First-principles data

At the PBEsol level, rhenium manganese indium carbide (Re3Mn3In2C2) (P-4m2, no. 115) (remark: not the ground state) shows a formation energy from the elements of 0.2 eV per atom.

According to PBE, LaCrGa4 (Pmma) has an a-axis length of 7.818 Å, a cell length b of 4.177 Å and a unit cell dimension c of 7.117 Å.

According to PBEsol, NiAs-type PtSn (P63/mmc) (+1% uniaxial strain along [1-100]) has an electronic density of states near the Fermi level (within about 0.2 eV) of 0.367 states/eV per atom, a mean carrier speed at the Fermi energy of 9.699 10⁵ m/s, an energy difference ΔE with respect to the unstrained lattice of 0.479 meV atom⁻¹ and a σ_uniaxial (tensile > 0) of 0.794 GPa.

According to PET-MAD-S 1.6 (machine-learned potential), magnesium cadmium mercury telluride (MgCdHg2Te4) (Pmm2, no. 25) has a Hill shear modulus of 10.99 GPa, a VRH-averaged elastic modulus E of 30.11 GPa, a Hill-averaged Poisson ratio of 0.370, a longitudinal sound velocity v_l (polycrystalline) of 2.924 km/s, a speed of sound (shear waves, polycrystal) of 1.329 km/s and an elastic-constant Debye temperature T_D of 136.4 K.

At the r2SCAN level, TiV intermetallic (I41/amd, no. 141) shows a theoretical band gap of 0.0 eV.

According to LDA, SnC3Si (R3m) has a V/N of 12 A^3/atom.

According to SCAN, SiGe (Imm2) has a theoretical band gap of 0.6 eV. Experimentally, Si0.5Ge0.5 (alloy, amorphous) has an optical gap of 1.45 eV (film, hydrogenated a-Si,Ge:H, about 50 at.% Ge, glow discharge, Tauc plot).

At the GLLB-SC level, Sn3TiS4Se4 (P-3m1, no. 164) shows a theoretical band gap of 0.9 eV.

According to PBE, tantalum titanium nitride (TaTiN2) (Imm2, no. 44) (+1% biaxial strain in the (010) plane) has a first-shell Ta bond distance (max.) of 2.205 Å and a perpendicular strain ε_⊥ along the (010) normal of -0.293 %.

According to WC, a 2D sheet of GeSSe (+4% biaxial strain in its plane) (remark: doubtful) has an ionization potential of 6.8 eV.

At the LDA level, a 2D sheet of InGe2SbS5 (+3.6% biaxial strain in its plane) shows an electron band mass of 0.26 m0.

According to PBE, corundum-type diindium trioxide (R-3c, no. 167) (remark: doubtful) has an orientationally averaged effective hole mass (harmonic average) of 1.613 m0.

According to PBE+D3(BJ), WSSe (R3m, no. 160) (+0.75% biaxial strain in the (0001) plane) has a perpendicular strain ε_⊥ along the (0001) normal of -0.392 %.

At the PBE level, LiY3Pd2Zn2 intermetallic (R-3m, no. 166) shows a formation energy from the elements of -0.3 eV per atom.

At the r2SCAN level, Mn3PtC (P-4m2) shows a net magnetic moment μ of 0.0 Bohr magnetons per atom.

According to SevenNet-l3i5 (machine-learned potential), Fe2RuPb intermetallic (Fm-3m, no. 225) (remark: without LO-TO splitting) has an ω_max(Γ) of 176 cm⁻¹.